Computed values

At the ωB97X-D3(BJ) level, gaseous CFCl2I (name: dichlorofluoroiodomethane) shows a d(C–F) of 1.346 angstrom, a distance from the carbon centre to a ligand chlorine atom of 1.756 angstrom, a d(C–I) of 2.132 angstrom, an angle between two C–Cl bonds of 110 degrees, a Cl–C–F angle of 108 degrees and a Cl–C–I angle of 111 degrees.